Calculated properties

We ran PBEsol ΔSCF on HSE06 geometries on an Al atom (bonded to 4 O at 1.73 to 1.86 Å; 4.3 Å from the defect's centre; 3.2 Å into the amorphous Al2O3 from the interface) at a Si dangling bond (backed by two Si and one O) (charge -1; 0.6 Å into the Si from the interface) in a stack of Si(001)–Al$_2$O$_3$ interface (remark: atoms' shifts narrowly missed their lab check; one small model of the interface; the frozen core made Al's shifts 12% off in test molecules) and found that its ΔE$_B$(Al 2p) relative to the same atom in the defect-free system is -0.11 eV, its initial-state term of ΔE$_B$(Al 2p) relative to the same atom in the defect-free model is -0.04 eV and its core-hole screening contribution to the Al 2p shift with respect to the same atom in the absence of the defect is -0.07 eV.
When the reaction La(Me2amd)2* + Cl* + H(Me2amd)(g) → La(Me2amd)3* + HCl(g) (Me2amd = N,N'-dimethylacetamidinate) at a top La atom (originally bonded to 8 Cl) on LaCl$_3$(10$\bar{1}$0) facet (1.96 nm² cell) is calculated with r2SCAN+rVV10 (remark: not checked against measurements; a state may be metastable), the reaction energy of the ligand uptake step is 1.33 eV.
When MoH2Cp2 adsorbed on Si-terminated tetragonal MoSi2(112) precovered with 6.1 Cl per nm² (1.65 nm² cell) is calculated with rev-vdW-DF2 (remark: the surface itself rearranges; includes a transfer of charge that depends on the cell, and is probably overstated; the search may have missed a lower arrangement of the layer; may include a further rebuilding of the surface), the longest Mo–C bond in the adsorbed species is 2.33 Å, the maximum C–C bond distance in the adsorbate is 1.43 Å and the d(Mo–H) in the adsorbate is 1.69 Å.
We ran RPBE on rescaled r2SCAN geometries on a freestanding 2.96 nm (111) film of Ta (space group Im$\bar{3}$m) (31 atomic layers) (remark: this method missed its lab check on elements' work functions) and found that its Φ is 3.64 eV.
When Al-terminated NiAl(100): AlH$_2$(N(CH$_3$)$_2$)* -> AlH(N(CH$_3$)$_2$)* + H* is calculated with r2SCAN+rVV10//rev-vdW-DF2 (remark: the same calculation in rev-vdW-DF2 missed its lab check), the intrinsic activation energy of the surface step, from the adsorbed reactant is 0.47 eV and the transition-state energy relative to the gas-phase reactant is -2.99 eV.
We ran PBEsol on HSE06 geometries on a W–Mg defect pair (WHf–MgHf) in HfZrO$_4$ (space group Pc) (polar orthorhombic phase, Hf and Zr in alternate (001) planes, charge -1, spin 1/2, about C1 symmetry, nucleus: W with 7 O at 1.92 to 2.27 Å, part of the defect and with the most spin) (remark: transition-metal guests' couplings missed their lab check; the orbital term is left out, and may be large; the isotropic part lacks core polarization) and found that its axial hyperfine parameter b for ¹⁸³W (with A∥ = a + 2b) is -33.7 MHz.
When solute Pt atoms in ZrB$_2$ (space group P6/mmm) (rich limits set by the pure elements or spontaneous vacancies, ignoring other compounds) is calculated with r²SCAN (remark: not checked against measurements; may not be converged with the cell's size; this route is in doubt), the activation energy for interstitial diffusion at equilibrium under Zr-rich conditions, referenced to the most stable site is 9.63 eV and the activation energy for interstitial diffusion at equilibrium under B-rich conditions, referenced to the most stable site is 9.16 eV.
We ran r2SCAN ΔSCF on HSE06 geometries on an O atom (bonded to 3 Al at 1.77 to 1.83 Å; 2.4 Å from the defect's centre; 3.8 Å into the amorphous Al2O3 from the interface) at an O vacancy (charge +2; 3.1 Å into the amorphous Al2O3 from the interface) in a stack of a-HfO$_2$/a-Al$_2$O$_3$ stack (remark: atoms' shifts narrowly missed their lab check; one small model of the interface; atoms move off their sites; the defect has rebonded away from its first site) and found that its O 1s XPS peak shift toward higher binding energy from the average position inside the amorphous Al$_2$O$_3$ before the defect is introduced is 1.26 eV.
We ran r2SCAN on HSE06 geometries on Al on C's site next to Sn on C's site in C (space group Fd-3m) (charge 0, spin 1/2, about Cs symmetry, nucleus: C with 4 C at 1.48 to 1.59 Å, 2.3 Å from the atom with the most spin, mean of 2 alike) and found that its local spin population from Voronoi analysis is 0.021 electrons.
We ran r2SCAN with semicore states on an O atom (bonded to 1 Ga and 2 Zn at 1.84 to 1.94 Å) in amorphous Ga-Zn oxide (Ga:Zn = 1:5) (defect-free, quenched sample 3) (remark: such values missed their lab check; a learned potential made the glass; the sign means little, as η is near 1) and found that its ¹⁷O quadrupolar coupling constant C_Q is -4.34 MHz.
When H diffusion along the coincidence interface of Mo(110) with β-Si$_3$N$_4$(0001) (matched at 15:2 surface cells, rotated by 19.5°, Si3N4 strained by 3.6% and 1.5%) is calculated with GGA-PBEsol (remark: the same calculation in r2SCAN missed its lab check; an idealized interface), the energy of substitutional H relative to the lowest-energy H configuration there is 1.18 eV and the energy of the H interstitial relative to the lowest-energy H configuration there is 0.00 eV.
When a surface Ni atom (bonded to 5 Si, and to Al of the adsorbate; 0.2 Å below the adsorbate-free surface's top heavy atom) beside intact adsorbed AlMe2(OiPr) on clean NiSi(010) (Pnma setting, b the shortest axis) (coverage 0.44 per nm²) is calculated with r2SCAN on r2SCAN+rVV10 geometries (remark: the thin slab distorts; the surface is metastable, as it has a lower form; at best metastable, as a reacted form is lower), the ground-state partial charge on Ni from Bader analysis is -0.76 e and the Bader charge of Ni with the core hole (hole charge included) is -0.36 e.
We ran HSE06 on r2SCAN geometries on an O atom (bonded to 1 In and 3 Zn; 2.63 Å from the defect) at an O vacancy holding one H (charge +1; as H on metal; the missing O was bonded to 1 Ga and 3 Zn; nearest metals Zn at 2.0 Å, Zn at 2.2 Å, Ga at 2.3 Å, Zn at 2.7 Å and Zn at 3.3 Å) in non-crystalline In–Ga–Zn oxide with [In]:[Ga]:[Zn] = 2:1:2 (remark: such values missed their lab check; a learned potential made the glass) and found that its ¹⁷O quadrupolar coupling constant C_Q is 1.82 MHz.
We ran rev-vdW-DF2 on the band of the Mo-O stretch of O bonded to Co and Mo (one mode per cell) at the reacting site after the step MoO2Cl2 → MoO2Cl* + Cl* on clean Co(0001) (0.8 nm² cell) (remark: such values missed their lab check in r2SCAN+rVV10; the product may have lower forms) and found that its harmonic frequency ω is 781 1/cm.
We ran RPBE//rev-vdW-DF2 on SiI$_3$OCH$_3$* dissociation into CH$_3$O* + SiI$_3$* on the silicon-terminated (210) surface of HfSi (b < c < a setting) (remark: not checked against measurements; an adsorbate has partly split) and found that its reaction energy for separately adsorbed reactants and products is -0.57 eV.
We ran optB88-vdW//rev-vdW-DF2 on the elementary step cyclo[CH$_2$CH$_2$CHCHCH$_2$CHCHCH]* → cyclo[CH$_2$CHCHCH$_2$CHCHCHCH]* + H* on the Al/Cu-terminated θ-CuAl$_2$(101) surface (remark: not checked against measurements; the surface itself rearranges) and found that its reaction energy for separately adsorbed reactants and products is 0.39 eV.
We ran RPBE on r2SCAN+rVV10 geometries on one Sc atom on free-standing monolayer 1H-MoSe2 with two neighbouring empty Se columns (remark: not checked against measurements; assumes that the spin changes freely; leaving the opening costs more) and found that its through-sheet diffusion barrier from the deepest site is 1.55 eV.
When gaseous MoO2Et (name: ethyldioxomolybdenum) is calculated with binary-encounter-Bethe (BEB) theory on G0W0 levels//ωB97X-D3(BJ) (remark: not checked against measurements), the σ$_{max}$ (total electron-impact ionization) is 14.0 Å² and the electron energy at the peak of the ionisation cross section is 82 eV.
We ran r2SCAN+rVV10 on rescaled r2SCAN geometries on Cl trapped at a vacancy of N in TiAlN2 (space group I41/amd) (Cl next to 3 Al and 3 Ti and 2 N, including the vacancy's formation, Cl taken from Cl2 gas, removed N referred to the pure element) (remark: not checked against measurements) and found that its solution energy E$_{sol}$ excluding zero-point energy is 5.23 eV and its solution energy including r2SCAN zero-point energy is 5.28 eV.
We ran LAK on r2SCAN geometries on an In atom (neighbours O at 2.08, 2.10 and 2.24 Å; H at 1.68 Å; nearest metal In at 3.37 Å; 1.68 Å from the defect) at an O vacancy with one H 2.4 Å away (charge 0; as H on metal; the missing O was bonded to 2 In and 1 Zn; the metals nearest to the vacant site are In at 1.9 Å, In at 2.3 Å, Zn at 2.4 Å, In at 3.2 Å and Zn at 3.3 Å) in underdense amorphous InGaZnO$_4$ of density 5.53 g/cm³ (remark: a learned potential made the glass; this form is never the stable one in HSE06) and found that its local s spin magnetization inside the PAW sphere is -0.008 electrons, its p-electron spin moment of the atom within its PAW sphere is -0.001 electrons and its d-projected spin population within the atomic PAW sphere is 0.007 electrons.
We ran rev-vdW-DF2//r2SCAN+rVV10 on the etch step (*Ge)Si(OH)3 + HF(g) → *GeH + SiF(OH)3(g) (HF breaking the last Si-Ge back bond) on (111)-oriented germanium in which every top surface atom carries one H atom (1.25 nm² cell) (remark: not checked against measurements) and found that its binding energy of the reactant to the surface (negative if bound) is -0.50 eV, its ΔE$_{rxn}$ with reactants and products at infinite separation is -0.97 eV, its final-state energy relative to the separated reactants (products still adsorbed) is -1.19 eV and its desorption energy E$_{des}$ of the volatile product is 0.23 eV.
We ran RPBE//rev-vdW-DF2 on the dissociation of adsorbed HCHO into adsorbed HCO and H on Cl-precovered Rh(111) (6.0 Cl atoms per nm²) (1.01 nm² cell) and found that its intrinsic activation energy of the surface step, from the adsorbed reactant is 0.36 eV, its reverse activation barrier from the separately adsorbed products is 0.63 eV and its transition-state destabilisation relative to the clean surface, both energies referenced to the gas (positive = less stable) is 0.60 eV.
When a Cl atom (in Cl3Ti; bonded to Ti) of the adsorbed product of the step N-H* + TiCl4 → N-TiCl3* + HCl on AlN(10$\bar{1}$0) with coadsorbed NH$_2$ and H, one on each first-layer Al and N atom, respectively (coverage 1.08 per nm²) is calculated with r2SCAN+rVV10 (remark: the product may have lower forms), the chlorine–titanium bond length is 2.26 Å and the height along the surface normal, measured from the adsorbate-free slab's topmost heavy atom is 3.1 Å.
When the TS for inward diffusion of P at Si-terminated IrSi(011) (axes b < a < c, 1.3 P atoms/nm², between its most stable site on the surface and that up to 2.15 Å deep) is calculated with rev-vdW-DF2 (remark: the saddle leads to a state with a displaced host atom), the wavenumber ν̃ of the lower of two localised P modes across the path in a static lattice is 305 1/cm and the P local vibrational mode (LVM) frequency, higher of two normal to the migration path, host frozen is 498 1/cm.